First-principles data

With DFT-r2SCAN, we obtain for Na2HfTeO6 in No. 148 an E_hull of 0.0 meV/atom, an E_coh of 5.05 eV per atom, a ρ_calc of 6.27 g/cm³ and a spin-orbit-corrected formation energy per atom of -2.256 eV per atom. With r²SCAN+rVV10, we obtain for Rb2Zn2AsP in No. 187 an E_hull of 7 meV/atom, an E_coh of 2.49 eV per atom and a ρ_calc of 4.22 g/cm³.